compound  space group  system  functional  result
cubic antiperovskite BiNSr3  -  temperature: 300  Boltzmann equation in PBEsol  PBEsol-BTE ⟨κ_lat⟩ at room temperature 2.92 W m⁻¹ K⁻¹; smallest principal value of the PBEsol BTE lattice thermal conductivity tensor at room temperature 2.92 W m⁻¹ K⁻¹; ratio of κ_ph in the most conductive direction to that in the least conductive (300 K, Boltzmann equation, PBEsol) 1.00; mean relative phonon linewidth at room temperature (BTE, PBEsol) 3.47 %; interband tunnelling share of κ_lat at room temperature (Boltzmann equation, PBEsol functional) 7.54 %
Na2ZnO2 (sodium zinc oxide)  P21/c  -  DFT (r2SCAN)  magnetic moment per atom 0.0 μB per atom